## gas-phase formation of ScH₂Cl and BH₂Cl from ScHCl₂ and BH₃ via ligand exchange
ωB97X-D3(BJ) results
Sc-H distance (new bond in the first product): 1.81 Å
Sc-H Mayer bond order (new bond in the first product): 0.96
Hirshfeld charge on the Sc in the first product: 0.72 e